- α-cristobalite SiO2(101) with 4.9 Q³ silanols/nm², surface O atom (bonded to Si, and to Hf of the adsorbate; 0.3 Å below the adsorbate-free surface's top heavy atom) beside the adsorbed product of the step O-Hf(C5H5)(NMe2)2* + H2O2 → O-Hf(C5H5)(NMe2)(OOH)* + HNMe2 (earlier: HfCp(NMe2)3 binds at O-H and loses NMe2 as HNMe2), at a coverage of 0.61/nm²: r2SCAN on r2SCAN+rVV10 geometries (remark: the product may have lower forms) ground-state partial charge on O from Bader analysis -1.49 e, atoms-in-molecules (AIM) charge on O with the core vacancy present and its charge counted -0.85 e
- the gas-phase dissociation HfBr(NMe2)⁻ → Hf(NMe2) + Br⁻: ωB97M-V//ωB97X-D3(BJ) (remark: not checked against measurements) 0 K dissociation energy 1.87 eV
- pseudomorphic Pd on TiN(111), with a full layer of O in the places of the next N: GGA-PBEsol (remark: the same calculation in r2SCAN+rVV10 missed its lab check on wetting; an idealized termination) ΔE_f (ML 1) per atom vs. unstrained bulk metal, negative for wetting 1.57 eV, per-atom energy of added monolayer 2 with the unstrained bulk metal as zero 0.05 eV, per-atom energy of added monolayer 3 with the unstrained bulk metal as zero 0.08 eV, formation energy of the first monolayer per unit area, from the bulk metal and the bare substrate 3.26 J/m2, average energy per atom to desorb the whole first monolayer as free atoms 2.87 eV
- TiN(100) surface without adsorbates, reaction RuO4 → RuO3* + O* (dissociative adsorption), 1.16 nm² supercell: r2SCAN+rVV10 (remark: other bonds change too) zero-point energy correction to the reaction energy from the separated reactants to the product 0.01 eV
- an extra Sb atom in fluorosilicate glass (SiOF) with 7% F, charge +3, mean over cells' lowest sites: r²SCAN (remark: the glass is a bond-switching model) Bader partial charge of antimony 2.14 e, total spin moment M_tot 0 Bohr magnetons
- a free-standing (001) film of 6 cation layers cut from monoclinic (P21/c) Hf0.5Zr0.5O2, Hf and Zr in alternate planes, with 1 NH3 taken up on each face per 27 Å² cell: HSE06 on r2SCAN+rVV10 geometries (remark: not checked against measurements) specific surface energy (mean of both faces, relative to the crystal and free NH3 at 0 K) 0.80 J/m2, E_rel w.r.t. monoclinic P21/c bulk and NH3(g) at 0 K 221.7 meV per cation, relative energy of the parent bulk polymorph, referenced to bulk monoclinic P21/c 0.1 meV per cation, E_ads per NH3 on the clean slab (negative if exothermic) -1.229 eV
- Si3Ge (P-4m2) at a substitutional Te doping level of 1.5×10²¹/cm³ (12.5% of Ge positions), neutral dopants arranged periodically in an ordered alloy, cell fixed to the undoped r2SCAN cell: r²SCAN (remark: not checked against measurements) SOC-induced change in E_F − E_CBM (undoped host, rigid-band approximation, same electron concentration) 0.000 eV
- amorphous Si3N4 film surface with NH2 and NH site densities of 4.3 and 4.3 nm⁻², respectively, dicarbonyl(cyclopentadienyl)(ethyl)ruthenium adsorbed, 1.16 nm² slab cell, gas phase at 10 Pa: transition-state theory on rev-vdW-DF2//r2SCAN+rVV10 (remark: not checked against measurements; one patch of a glass that a learned potential made; the slab has a lower form) log10 of the equilibrium site occupancy (fraction of sites) by the intact molecule at 250 °C, neglecting reactions -7.8
- gaseous Ti(OMe), name: methoxotitanium: ωB97M-V//ωB97X-D3(BJ) (remark: a ground state's spin is unsure) Ti 3d character of the orbital vacated on vertical ionization 88 %, portion of the vertically ionised orbital falling outside the shells occupied in the free atoms 6 %, r_rms (ionized orbital, vertical ionization) 1.1 Å
- RuF4 adsorbed on Al-terminated RuAl(100): rev-vdW-DF2 adsorption zero-point energy difference, adsorbed minus free state 0.04 eV, Bader net charge Q_ads -2.86 e, work function shift on adsorption at 1 adsorbate per 1.07 nm² 0.91 eV, largest harmonic frequency of the adsorbed species 457 1/cm
- gas-phase dissociation GaMe(iBu)⁻ → Ga(iBu) + CH3⁻: ωB97M-V//ωB97X-D3(BJ) (remark: not checked against measurements) 0 K dissociation energy 2.47 eV
- Al in place of one Si atom 1.9 Å below the Co/Si-terminated CoSi2(110) surface: r2SCAN+rVV10 on rescaled rev-vdW-DF2 geometries (remark: the same calculation in rev-vdW-DF2 missed its lab check on pure metals) energy to replace one silicon atom with aluminum using the elemental solids as reservoirs 0.16 eV, E_seg (vs. equivalent site 3.8 Å deep, negative when this site is preferred) 0.00 eV
- interstitial Fe inside the layer in free-standing monolayer 1T-SnS2: HSE (remark: the same atoms are lower as another defect; such values missed their lab check) charge-state transition level (1+/0) referenced to the VBM 1.73 eV, charge-state transition level (1+/0) under the CBM 0.79 eV, vacuum-aligned ε(+1/0) -5.71 eV
- Sc,Nb-codoped polar orthorhombic HfO2 (Pca2₁) with 3.12% Sc and 3.12% Nb on the cation sites, σ = 0, Hf30ScNbO64 SQS (one configuration), monodomain, direction 1 = longest axis, direction 3 = +P defined from the fluorite structure: r²SCAN (remark: not checked against measurements) e33 -1.28 C m⁻², e31 -1.97 C m⁻², e32 -1.51 C m⁻², e15 -0.32 C m⁻², e24 0.64 C m⁻²
- second transition state in the aqueous cleavage of the Si-O bond of Si(OH)3-OTi(OH)3 (a cluster model of a silicate of Ti) by H3PO4, 3 further explicit waters, etchant at 1 mol/L, associative path; at this point: H transfer: B3LYP-D4/C-PCM length of the Si–O bond to the leaving group 1.826 Å, unsigned wavenumber of the imaginary mode 688 1/cm
- neutral aqueous hydrolysis of SiH(OH)2–GeH3 (a cluster mimicking SiGe) at the Si–Ge bond, microsolvated by 3 additional waters, in pure water, associative channel: LC-ωPBE-D3(BJ)/SMD//B3LYP-D4 (remark: this method missed its lab check) ΔG of the reactant complex vs. separated reactants (25 °C) 9.5 kJ mol⁻¹, free-energy difference at 25 °C (first intermediate, an adduct, minus separated reactants) 54.6 kJ mol⁻¹, ΔG_TS2 relative to the free reactants (Si-Ge breaking, T = 25 °C) 92.8 kJ mol⁻¹, G_rel of intermediate 2 after bond scission and attachment of a new group to the center (25 °C, reference: separated reactants) 80.7 kJ mol⁻¹, Gibbs free energy of intermediate 3 (bond cleaved, new group on the central atom) relative to the separated reactants at 25 °C 69.7 kJ mol⁻¹, ΔG of the product complex vs. separated reactants (25 °C) -78.7 kJ mol⁻¹
- an adlayer of CO on Si-terminated TiSi(210) (axes b < c < a), 0.97 nm² cell: rev-vdW-DF2 (remark: not checked against measurements) mean adsorption energy per adsorbate at 10.3 per nm² (negative values mean binding) -1.16 eV, mean adsorption energy per adsorbate at 13.3 per nm² (negative values mean binding) -0.91 eV
- monoclinic gallium(III) oxide, native O interstitial adjacent to a native O interstitial, charge +1, spin 1/2, about C1 symmetry, nucleus: O with 1 O at 1.31 Å and 1 Ga at 2.02 Å, part of the defect and with the most spin: HSE (remark: this charge is never the stable one) PAW-sphere p spin population of the atom 0.450 electrons
- rutile TiO2 with 2 Ga for Ti and 1 O vacancy in 8 formula units, lowest arrangement found, (101) film clamped to the lattice of MoO2, space group P1: DD-PBE0 on r2SCAN+rVV10 geometries (remark: not checked against measurements; for one orientation of the dopants) calculated E_gap 3.76 eV
- gas-phase ion-pair formation e⁻ + Mg(OH)(OiPr) → Mg(OiPr)⁺ (rearranged) + OH⁻ + e⁻: ωB97M-V//ωB97X-D3(BJ) (remark: not checked against measurements) thermodynamic threshold (T = 0 K) 9.98 eV
- clean Ru(0001), reaction WCl4* → WCl3* + Cl* (further dissociation; following WCl5 → WCl4* + Cl*; the grafted W is bonded to four Ru of the surface), 1.01 nm² supercell: r2SCAN+rVV10 zero-point vibrational energy (ZPVE) correction to the reaction energy 0.00 eV
- the reaction Al(Me-amd)Cl* → Al(Me-amd)* + Cl* on Al/Ni-terminated NiAl(110), Me-amd: N,N'-dimethylacetamidinate: rev-vdW-DF2 breaking Al-Cl bond distance at the TS 3.23 Å, modulus of the imaginary harmonic frequency of the transition structure on a rigid slab 32 1/cm, q_Bader(ads) at the TS 0.21 e, zero-point energy correction to the forward activation energy -0.03 eV
- rock-salt zirconium mononitride in Fm-3m, #225, S-on-N substitution adjacent to the N vacancy, in the energetically most favorable arrangement on its migration route: RPBE (remark: a rival form or path lies close; not checked against measurements) V_rel 12.0 Å3
- InGaZnO4 quenched into the amorphous state at 3 K ps⁻¹, O atom (bonded to 1 In and 3 Zn; 3.76 Å from the defect) at interstitial H (charge -1; as a hydroxyl; nearest metals Ga at 2.4 Å, In at 2.5 Å, Zn at 2.6 Å, In at 2.6 Å and Ga at 3.5 Å): HSE06 on r2SCAN geometries (remark: such values missed their lab check; a learned potential made the glass; metals trap two of the electrons, and in HSE06 such forms are almost never as stable as charge +1; includes a lasting rearrangement of the glass; the sign means little, as η is near 1) ¹⁷O quadrupole coupling C_Q (eQV_zz/h) 1.33 MHz